{"formula": "unmodified β-Ga2O3(010) surface", "case": "reaction Ga* + 3 HCl(g) + N2H4(g) → Ga vacancy holding 3 H + GaCl3(N2H4)(g) at a top Ga atom (originally bonded to 3 O), 1.37 nm² cell", "xc": "r2SCAN+rVV10", "remark": "not checked against measurements; the surface is metastable, as it has a lower form", "overall reaction energy per atom removed [eV]": -5.50}
{"formula": "HfF4(-111)", "case": "reaction Hf* + 4 F* + 3 C2H6(g) → Hf vacancy + HfF(C2H5)3(g) + 3 HF(g) at a top Hf atom (originally bonded to 6 F), 1.78 nm² cell", "xc": "ωB97M-V//r2SCAN+rVV10", "remark": "r2SCAN+rVV10 missed its lab check on which materials etch", "overall reaction energy per atom removed [eV]": 10.27}
{"formula": "6-coordinate surface site on α-AlF3(01-12)", "case": "reaction Al* + 3 F* + 2 HNMe2(g) → Al vacancy + AlF(NMe2)2(g) + 2 HF(g) at a top Al atom (originally bonded to 6 F), 1.92 nm² cell", "xc": "r2SCAN+rVV10", "remark": "this method missed its lab check on which materials etch", "overall reaction energy per atom removed [eV]": 7.77}
{"formula": "CuCl2 (bulk)", "sg": "C2/m", "case": "etch reaction CuCl2(s) + SMe2(g) → CuCl2(SMe2)(g)", "xc": "RPBE//r2SCAN+rVV10", "remark": "only r2SCAN+rVV10 has a lab check's verdict", "overall reaction energy per atom removed [eV]": -0.31}
{"formula": "NiF2 (bulk)", "sg": "P42/mnm", "case": "etch reaction NiF2(s) + HCOOH(g) → NiF(HCOO)(g) + HF(g)", "xc": "HSE06-D3(BJ)//r2SCAN+rVV10", "remark": "only r2SCAN+rVV10 has a lab check's verdict", "overall reaction energy per atom removed [eV]": 2.94}
{"formula": "GaF3 (01-12) with one GaF3 unit added", "case": "reaction Ga* + 3 F* + 2 HCOOH(g) → GaF(HCOO)2(g) + 2 HF(g) at the added Ga atom (originally bonded to 6 F), 2.01 nm² cell", "xc": "r2SCAN+rVV10", "remark": "this method missed its lab check on which materials etch", "overall reaction energy per atom removed [eV]": 2.39}
{"formula": "(001) SnF4 surface", "case": "reaction Sn* + 4 F* + 3 H2O(g) → Sn vacancy + SnF(OH)3(g) + 3 HF(g) at a top Sn atom (originally bonded to 6 F), 1.65 nm² cell", "xc": "rev-vdW-DF2//r2SCAN+rVV10", "remark": "r2SCAN+rVV10 missed its lab check on which materials etch", "overall reaction energy per atom removed [eV]": 3.99}
{"formula": "bulk ScF3", "sg": "Pm-3m", "case": "etch reaction ScF3(s) + CF3COOH(g) → ScF2(CF3COO)(g) + HF(g)", "xc": "rev-vdW-DF2//r2SCAN+rVV10", "remark": "only r2SCAN+rVV10 has a lab check's verdict", "overall reaction energy per atom removed [eV]": 2.97}
{"formula": "fluorinated monoclinic HfO2(-111), with 18.3 F per nm²", "case": "reaction Hf* + 4 F* + HCl(g) → Hf vacancy + HfF3Cl(g) + HF(g) at a top Hf atom (originally bonded to 6 F; already out on the surface, 6.3 Å from its lattice site), in a rebuilt form of the surface, 1.31 nm² cell", "xc": "RPBE//r2SCAN+rVV10", "remark": "r2SCAN+rVV10 missed its lab check on which materials etch; the surface has many rebuilt forms, and lower ones may exist; the surface is metastable, as it has a lower form", "overall reaction energy per atom removed [eV]": 1.11}
{"formula": "MnCl2 (bulk)", "sg": "R-3m", "case": "etch reaction MnCl2(s) + 2 HI(g) → MnI2(g) + 2 HCl(g)", "xc": "ωB97M-V//r2SCAN+rVV10", "remark": "only r2SCAN+rVV10 has a lab check's verdict", "overall reaction energy per atom removed [eV]": 2.20}
{"formula": "bulk LaCl3", "sg": "P63/m", "case": "etch reaction LaCl3(s) + 3 C2H6(g) → La(C2H5)3(g) + 3 HCl(g)", "xc": "rev-vdW-DF2//r2SCAN+rVV10", "remark": "only r2SCAN+rVV10 has a lab check's verdict", "overall reaction energy per atom removed [eV]": 11.11}
{"formula": "bare (100) facet of MgO", "case": "reaction Mg* + 2 CH3SH(g) → Mg vacancy holding 2 H + Mg(SCH3)2(g) at a top Mg atom (originally bonded to 5 O), 1.41 nm² cell", "xc": "HSE06-D3(BJ)//r2SCAN+rVV10", "remark": "r2SCAN+rVV10 missed its lab check on which materials etch", "overall reaction energy per atom removed [eV]": 3.01}
{"formula": "β-PbF2(111) slab", "case": "reaction Pb* + 2 F* + HCl(g) → Pb vacancy + PbFCl(g) + HF(g) at a top Pb atom (originally bonded to 7 F), 1.35 nm² cell", "xc": "HSE06-D3(BJ)//r2SCAN+rVV10", "remark": "r2SCAN+rVV10 missed its lab check on which materials etch; may include a rearrangement of the surface; the vacancy's form may be peculiar to r2SCAN+rVV10", "overall reaction energy per atom removed [eV]": 2.73}
{"formula": "clean (111) surface of bixbyite Y2O3", "case": "reaction Y* + 3 HCl(g) + DME(g) → Y vacancy holding 3 H + YCl3(DME)(g) (DME = 1,2-dimethoxyethane) at a top Y atom (originally bonded to 5 O), 1.94 nm² cell", "xc": "HSE06-D3(BJ)//r2SCAN+rVV10", "remark": "not checked against measurements", "overall reaction energy per atom removed [eV]": -2.19}
{"formula": "ZnCl2 (bulk)", "sg": "Pna21", "case": "etch reaction ZnCl2(s) + SMe2(g) → ZnCl2(SMe2)(g)", "xc": "r2SCAN+rVV10", "overall reaction energy per atom removed [eV]": 0.73}
{"formula": "(10-14) NiCl2 surface", "case": "reaction Ni* + 2 Cl* + 2 Hacnac(g) → Ni vacancy + Ni(acnac)2(g) + 2 HCl(g) (acnac = 4-iminopent-2-en-2-olate) at a top Ni atom (originally bonded to 5 Cl), 1.44 nm² cell", "xc": "rev-vdW-DF2//r2SCAN+rVV10", "remark": "r2SCAN+rVV10 missed its lab check on which materials etch", "overall reaction energy per atom removed [eV]": 1.49}
{"formula": "MgCl2 (bulk)", "sg": "R-3m", "case": "etch reaction MgCl2(s) + Htfac(g) → MgCl(tfac)(g) + HCl(g) (tfac = trifluoroacetylacetonate)", "xc": "r2SCAN+rVV10", "overall reaction energy per atom removed [eV]": 2.05}